DFT results

| Formula | Space group | Case | Method | Remark | Result |
|---|---|---|---|---|---|
| HfO2 | Pca21 | Si on Hf's site next to Ti on Hf's site, charge -3, spin 3/2, about C1 symmetry, nucleus: Hf with 7 O at 2.09 to 2.19 Å, 3.91 Å from the atom with the most spin | HSE06 | a state with opposed spins is lower; the ground state is unsure; the electron may be partly the host's own | net spin within the atom's Voronoi cell 0.009 electrons; atomic d spin population ρd (PAW sphere) 0.008 electrons |
| 4H-carborundum | - | Mg_Si–B_Si pair, 4H polytype, charge +1, spin 1, on the quasi-cubic site of Si and the quasi-cubic site of Si, about C1 symmetry, nucleus: Si with 4 C at 1.85 to 1.88 Å, 1.85 Å from the atom with the most spin | HSE06 | - | net spin within the atom's Voronoi cell -0.003 electrons; s-projected spin magnetization within the atom's PAW sphere -0.003 electrons; atomic p spin population ρp (PAW sphere) -0.007 electrons; atomic d spin population ρd (PAW sphere) 0.008 electrons |